r2SCAN gives BaRu3O12 (R3c) a nearest neighbours (Ru–O) of 1.68 Å and a nearest neighbours (Ba–O) of 2.70 Å.
r2SCAN+rVV10 predicts that Rb2SiS3 (C2/m) has a nearest neighbours (Si–S) of 2.07 Å and a nearest neighbours (Rb–S) of 3.26 Å.